DFT results

| compound | space group | system | functional | calculated widest gap in the density of states around EF [eV] | calculated occupied-unoccupied gap [eV] |
|---|---|---|---|---|---|
| iridium(III) selenide (Ir2Se3) | Pbcn, No. 60 | Co substitutional on Ir (Co_Ir), 12.5% Co-doped | HSEsol | 0.672 | 0.672 |
| ordered Mg0.6Zn0.4O | R-3m, No. 166 | - | HSEsol | 4.161 | 4.161 |